Computed values

PET-OMat-S (machine-learned potential) gives a sheet of BaSrHf2Se12 (barium strontium hafnium selenide) (remark: doubtful: the cell and its end members may not have kept one structure) a mixing energy relative to isostructural SrHfSe6 and BaHfSe6 sheets of 1.011 meV per atom.